Within HISS, substitutional F at the O site in a-InGaZnO with In:Ga:Zn = 1:2:1 (O site with initial bond lengths O–Ga = 1.95 and 1.98 Å, O–Zn = 2.03 Å, O–In = 2.16 Å) (remark: a learned potential made the glass; not checked against measurements; one site in one model; one of its charges may have a lower form; the ion has left its site, so it's more like an interstitial near a neutral vacancy) is found to have a transition level below conduction band (+1/-1) of -0.61 eV.

Within HISS, substitutional F at the O site in a-InGaZnO with In:Ga:Zn = 5:1:6 (at an O site that in the defect-free host had Zn at 1.97 Å, In at 2.05 Å, In at 2.12 Å and Zn at 2.33 Å, electron chemical potential at the CBM, atoms exchanged with ½F2 and ½O2) (remark: a learned potential made the glass; not checked against measurements; one site in one model; includes a lasting rearrangement of the glass) is found to have a formation energy (charge +1) of -0.82 eV.

The reaction BH2* → BH* + H* (decomposition of an adsorbed fragment; the group's H moves to a surface Si atom that is three or more bonds from its site, and its B atom bonds to a surface Si atom that is two bonds from its site) at two neighbouring rebonded atoms at a step's foot (Si-BH2 and Si-H) on 2×1-reconstructed Si(001) with rebonded SB steps and no spectator adsorbates (cell cross-section 4.73 nm² parallel to the surface) was studied in transition-state theory on RPBE//r2SCAN+rVV10 (remark: r2SCAN+rVV10 missed its lab check on barriers; a bare dimer is flat rather than buckled in some state; a spin crossing wasn't calculated; its electronic state is in doubt; the steps were kept buckled, though a level form with spins is lower in some methods; the surface rearranged as it relaxed), where its log10 of the rate constant of crossing the barrier in s⁻¹ (400 °C) equals -3.0, its log10 of the rate constant of crossing the barrier in s⁻¹ (600 °C) equals 0.8, its log10 of the rate constant of crossing the barrier in s⁻¹ (800 °C) equals 3.2 and its log10 of the rate constant of crossing the barrier in s⁻¹ (1000 °C) equals 4.8.

the gas-phase protolysis Ir(cod)Cp + HI → Ir(cod)I + CpH (cod: 1,5-cyclooctadiene) was studied in PBE0-D3(BJ)//ωB97X-D3(BJ) (remark: the same calculation in ωB97M-V missed its lab check on transition metals' reaction enthalpies), where its reaction enthalpy at 298 K equals 73.3 kJ/mol.